Relaxed structures from a DFT study of Al substituting for Co at the coincidence interface of Si-terminated CoSi2(111) with bcc Ta(110)

They can include metastable forms and reference structures, such as a clean host or a free molecule. Learned potentials proposed many of the starting structures, and made any amorphous part.

A slab (AlCo39Si80Ta64), relaxed in r2SCAN with the first 46 atoms held:
184
Lattice="-7.5171 6.51 0 -11.2757 -6.51 0 0 0 32.52" pbc="T T F"
Ta -9.664 -2.753 13.342
Ta -4.026 0.502 13.342
Ta -9.884 -5.532 13.446
Ta -7.089 -3.872 13.446
Ta -4.246 -2.277 13.446
Ta -1.451 -0.617 13.446
Ta -12.078 1.443 13.362
Ta -6.44 4.698 13.362
Ta -12.563 -4.245 13.474
Ta -12.2 -1.425 13.501
Ta -6.924 -0.99 13.474
Ta -14.822 -0.315 13.495
Ta -9.559 0.113 13.534
Ta -6.562 1.83 13.501
Ta -9.183 2.94 13.495
Ta -3.922 3.368 13.534
Si -11.538 -5.493 15.456
Si -13.61 -2.161 15.462
Si -5.9 -2.238 15.456
Si -7.972 1.094 15.462
Si -15.421 1.192 15.481
Si -9.783 4.447 15.481
Si -9.727 -1.806 15.61
Si -11.273 0.977 15.641
Si -4.089 1.449 15.61
Si -5.635 4.232 15.641
Co -11.519 -3.186 15.871
Co -13.409 0.112 15.93
Co -5.881 0.069 15.871
Co -7.771 3.367 15.93
Co -7.893 -3.146 15.977
Co -2.255 0.109 15.977
Co -17.198 -0.037 16.06
Co -11.56 3.218 16.06
Co -9.548 0.086 16.647
Co -3.91 3.341 16.647
Si -13.279 -4.304 16.847
Si -7.641 -1.049 16.847
Si -9.732 -4.263 16.88
Si -4.094 -1.008 16.88
Si -13.495 2.228 16.899
Si -7.856 5.483 16.899
Si -11.634 -1.023 17.003
Si -15.302 -0.924 17.036
Si -5.996 2.232 17.003
Si -9.663 2.331 17.036
Al -1.462 -0.64 4.592
Ta -2.606 1.377 6.422
Ta -7.832 3.845 6.424
Ta -11.205 -6.258 6.519
Ta -8.486 -4.696 6.494
Ta -11.1 -3.448 6.476
Ta -5.711 -3.106 6.494
Ta -13.687 -2.232 6.498
Ta -8.273 -1.87 6.512
Ta -2.99 -1.539 6.518
Ta -16.243 -1.069 6.47
Ta -10.857 -0.644 6.519
Ta -5.47 -0.218 6.471
Ta -13.437 0.581 6.516
Ta -8.027 0.944 6.497
Ta -10.612 2.164 6.478
Ta -5.22 2.613 6.473
Ta -12.512 -4.296 8.74
Ta -15.093 -3.085 8.744
Ta -1.46 -0.644 8.725
Ta -4.048 0.588 8.725
Ta -6.625 1.795 8.741
Ta -9.206 3.006 8.745
Ta -6.394 4.631 8.729
Ta -9.899 -5.515 8.787
Ta -7.097 -3.9 8.774
Ta -9.689 -2.671 8.768
Ta -4.296 -2.286 8.786
Ta -12.273 -1.458 8.781
Ta -6.864 -1.046 8.77
Ta -14.854 -0.247 8.774
Ta -9.443 0.169 8.783
Ta -12.025 1.381 8.772
Ta -11.33 -6.347 11.079
Ta -8.502 -4.712 11.087
Ta -11.123 -3.501 11.08
Ta -5.685 -3.084 11.09
Ta -13.692 -2.284 11.131
Ta -8.265 -1.859 11.091
Ta -2.856 -1.449 11.076
Ta -16.257 -1.049 11.101
Ta -10.863 -0.647 11.11
Ta -5.47 -0.239 11.081
Ta -13.451 0.555 11.089
Ta -8.04 0.989 11.13
Ta -2.627 1.387 11.082
Ta -10.606 2.212 11.099
Ta -5.226 2.607 11.092
Ta -7.813 3.818 11.08
Si -11.636 -3.127 18.398
Si -7.911 -3.132 18.382
Si -17.29 0.11 18.428
Si -13.526 0.143 18.44
Si -5.992 0.126 18.396
Si -2.266 0.121 18.375
Si -11.651 3.372 18.427
Si -7.886 3.395 18.444
Si -9.878 0.192 18.776
Si -4.239 3.433 18.777
Co -13.563 -4.182 19.09
Co -4.149 -0.958 19.149
Co -7.927 -0.92 19.081
Co -9.798 -4.217 19.154
Co -13.561 2.317 19.163
Co -7.922 5.568 19.167
Co -11.72 -0.983 19.254
Co -15.415 -0.892 19.292
Co -6.078 2.265 19.265
Co -9.78 2.376 19.305
Si -6.049 -2.024 19.947
Si -11.687 -5.286 19.963
Si -9.786 -2.063 19.978
Si -13.556 -2.041 20.047
Si -4.147 1.19 20.001
Si -15.434 1.269 19.993
Si -11.716 1.252 20.026
Si -9.791 4.527 20.024
Si -6.076 4.504 20.031
Si -7.922 1.216 20.05
Si -13.553 -4.196 21.467
Si -9.81 -4.208 21.498
Si -7.92 -0.941 21.476
Si -4.163 -0.938 21.477
Si -13.565 2.322 21.511
Si -7.923 5.569 21.499
Si -15.444 -0.939 21.583
Si -11.692 -0.95 21.56
Si -9.806 2.346 21.599
Si -6.042 2.293 21.573
Co -6.041 -2.007 22.238
Co -11.7 -5.283 22.27
Co -13.568 -2.05 22.316
Co -9.79 -2.033 22.257
Co -15.442 1.241 22.284
Co -11.691 1.228 22.302
Co -7.935 1.212 22.318
Co -4.131 1.219 22.304
Co -9.809 4.535 22.332
Co -6.057 4.475 22.306
Si -11.665 -3.107 23.067
Si -7.919 -3.102 23.051
Si -13.569 0.143 23.068
Si -9.814 0.126 23.083
Si -17.32 0.155 23.058
Si -6.049 0.151 23.068
Si -2.277 0.163 23.08
Si -11.698 3.398 23.067
Si -7.935 3.388 23.081
Si -4.177 3.396 23.087
Si -11.711 -5.3 24.576
Si -13.571 -2.018 24.6
Si -9.809 -2.047 24.568
Si -6.05 -2.02 24.554
Si -15.448 1.226 24.589
Si -11.686 1.229 24.605
Si -7.934 1.225 24.612
Si -4.14 1.217 24.593
Si -9.819 4.537 24.61
Si -6.037 4.469 24.598
Co -7.902 -3.101 25.331
Co -13.573 0.148 25.349
Co -11.68 -3.168 25.362
Co -9.81 0.103 25.367
Co -17.357 0.16 25.352
Co -6.014 0.182 25.364
Co -4.181 3.348 25.384
Co -11.649 3.421 25.363
Co -7.996 3.427 25.376
Si -9.749 -4.172 25.995
Si -13.563 -4.06 26.041
Si -11.694 -0.975 26.009
Si -4.292 -1.003 26.018
Si -15.459 -0.95 26.008
Si -7.902 -0.939 26.013
Si -9.82 2.243 26.016
Si -13.546 2.328 25.998
Si -6.125 2.352 26.014
Si -7.82 5.514 26.015
